DFT results

[LDA] SrTaNiAs2 (space group I-4m2): calculated bandgap energy = 0.00 eV